Calculated properties

DFT-r2SCAN gives Y2In2GaN5 (R-3m) (on the lattice of Sc2In2GaN5) a frequency of the lowest Γ-point optical mode (negative values denote imaginary frequencies) of 88.62 cm⁻¹, a one-third of the trace of the high-frequency dielectric tensor of 7.692, an orientationally averaged refractive index in the long-wavelength limit of 2.773 and a birefringence (ne − no) of -0.070.
DFT-r2SCAN predicts that tetragonal hafnium zirconium oxide (HfZr3O8) (I-42m) has a crystal density of 7.157 g/cc, a mean nearest-neighbour (NN) spacing of 2.064 angstrom, a lattice parameter along the a axis of 5.081 angstrom, a length of lattice vector c of 10.43 angstrom, a mean separation ⟨d⟩ between hafnium and its 4 closest neighbors of 2.048 angstrom and a mean separation ⟨d⟩ between zirconium and its 4 closest neighbors of 2.078 angstrom.
DFT (LDA) gives monoclinic MoTl2O2S2 (C2/c) (at the lattice parameters of K2MoO2S2) a calculated minimum direct band gap of 1.938 eV.
MACE-MPA-0 (machine-learned potential) predicts that orthorhombic Hg4Se3S (Amm2) (-4.5% [010] uniaxial strain, lateral dimensions fixed) (remark: without LO-TO splitting) has a highest optical phonon frequency at Γ of 227 cm⁻¹.
HSE06+BSE gives trigonal thallium zirconium fluoride (Tl2ZrF6) (P-3m1) (pressure: 7.5 GPa) a binding energy of the first direct exciton of 0.818 eV, a lowest bright exciton energy of 5.208 eV and a refractive index at λ = 589 nm from the Bethe–Salpeter equation of 2.014.
r2SCAN+rVV10 gives monoclinic lead tantalum oxide (PbTa2O6) (C2/m) an E_f of -2.75 eV/atom.
DFT-r2SCAN gives LaSnSbO6 (P312) (remark: without LO-TO splitting) a highest optical phonon frequency at Γ of 671 cm⁻¹.
MACE-MPA-0 (machine-learned potential) predicts that monoclinic indium titanium oxide (In2Ti2O7) (C2/m) (under biaxial strain of -2% in the (001) plane) has a V/N of 13.9 Å^3/atom.
PET-OMat-S (machine-learned potential) predicts that tetragonal intermetallic GdIr2Ga2 (I4/mmm) (-2% uniaxial strain parallel to [001]) has a frequency of the lowest Γ-point optical mode (negative values denote imaginary frequencies) of 73.11 cm⁻¹.
DFT-r2SCAN gives monoclinic InAlGaB2N5 (Cm) (under biaxial strain of -0.8% in the (001) plane) a strain energy Es of 1.621 meV per atom and a mean biaxial stress (tension positive) of -3.486 GPa.
DFT-r2SCAN predicts that tetragonal intermetallic HgCu4 (I4/m) has a crystal density of 11.35 g/cc, a mean nearest-neighbour (NN) spacing of 2.562 angstrom, a lattice parameter along the a axis of 6.007 angstrom, a length of lattice vector c of 3.689 angstrom and a mean Hg-site bond distance (CN = 12) of 2.688 angstrom.
rev-vdW-DF2 gives cubic intermetallic NbIr7 (Fm-3m) (at the lattice parameters of ZrIr7) a D(E) averaged from about 0.2 eV below to about 0.2 eV above EF of 0.817 states/eV per atom.
SOGGA11 predicts that SrCd5 (P6/mmm) (remark: doubtful: it relaxed to a cell whose proportions differ from the given one's by over 8%) has a bulk modulus B of 27 GPa.
DFT-PBEsol gives tetragonal NaRb2AsBr2Cl4 (I4/mmm) a frequency of the lowest Γ-point optical mode (negative values denote imaginary frequencies) of -49.34 cm⁻¹, a one-third of the trace of the high-frequency dielectric tensor of 3.448, an orientationally averaged refractive index in the long-wavelength limit of 1.857 and a birefringence (ne − no) of 0.091.
DFT-HSE06 predicts that orthorhombic Al2STe2 (Imm2) (remark: without LO-TO splitting) has a highest optical phonon frequency at Γ of 476 cm⁻¹.
DFT-r2SCAN gives KMg2Cd2As3 (R-3m) an E_f of -0.60 eV/atom.
rVV10 gives rhombohedral gallium tin lead selenide (Ga2SnPbSe2) (R3m) a D(E) averaged from about 0.2 eV below to about 0.2 eV above EF of 0.291 states/eV per atom, a C11 of 62.36 GPa, a C12 of 26.77 GPa, a C13 of 16.89 GPa, a C33 of 56.17 GPa and a C44 of 8.33 GPa.
DFT-HSE06 predicts that monoclinic BiMg3ClI2 (Pm) has a calculated bandgap energy of 1.26 eV.
DFT-r2SCAN predicts that tetragonal lithium copper bismuth sulfide (LiCu2BiS4) (I-42m) (under biaxial strain of +1.5% in the (001) plane) has a D(E) averaged from about 0.2 eV below to about 0.2 eV above EF of 0.416 states/eV per atom, a strain energy Es of 1.410 meV per atom and a mean biaxial stress (tension positive) of 0.721 GPa.
PET-OMat-S (machine-learned potential) predicts that tetragonal lithium strontium arsenide (LiSrAs) (P4/nmm) (remark: without LO-TO splitting) has a highest optical phonon frequency at Γ of 381 cm⁻¹.
r2SCAN+rVV10 predicts that tetragonal copper tungsten arsenide (Cu3WAs2) (P-4m2) has a calculated bandgap energy of 0.00 eV.
DFT-HSE06 gives CuAlSSe (I212121) an E_f of -0.89 eV/atom.
rVV10 predicts that orthorhombic Si4GeSn3 (Pmm2) (under biaxial strain of +0.8% in the (010) plane) has a D(E) averaged from about 0.2 eV below to about 0.2 eV above EF of 0.057 states/eV per atom, a strain energy Es of 1.255 meV per atom and a mean biaxial stress (tension positive) of 0.926 GPa.
PET-OMat-S (machine-learned potential) gives tetragonal intermetallic NiAu2 (I4/mmm) (remark: without LO-TO splitting) a highest optical phonon frequency at Γ of 205 cm⁻¹.
MACE-MPA-0 (machine-learned potential) predicts that Cd3ZnSeTe3 (Cm) has an E_f of -0.51 eV/atom.
DFT-r2SCAN predicts that tetragonal intermetallic Ir5Rh (P4/mmm) has a lattice parameter along the a axis of 2.713 angstrom, a length of lattice vector c of 11.52 angstrom, a crystal density of 20.85 g/cc and a mean nearest-neighbour (NN) spacing of 2.705 angstrom.
SevenNet-0 (machine-learned potential) gives rhombohedral CaGeIn4Se8 (R3m) (at the lattice parameters of CaGeIn4S8) (remark: doubtful: a control may not isolate what it is meant to, or may not be quite as described) a frequency of the lowest Γ-point optical mode (negative values denote imaginary frequencies) of 13.48 cm⁻¹.
DFT-PBEsol gives monoclinic Cd2OS (Cm) an E_f of -0.79 eV/atom.
DFT (LDA) gives rhombohedral InHCl2 (R-3m) an ε(0) of 21.7.
r2SCAN+SOC gives ZrVN (P3m1) a V/N of 13.3 Å^3/atom.
DFT-r2SCAN gives tetragonal intermetallic TaIrCoNi (I-4m2) a V/N of 13.3 Å^3/atom.
DFT-PBEsol predicts that monoclinic In2ICl (C2/m) has a bulk modulus B of 15 GPa.